A Vac_Ti⁰ center in TiNbSi₄ [F222] (36 atoms/cell) was studied in GGA-PBE, where its density of states within about 0.4 eV of the Fermi level equals 0.325 states/eV per atom.
Hf₂CSn MAX phase was studied in MS2, where its density of states within about 0.4 eV of the Fermi level equals 0.342 states/eV per atom.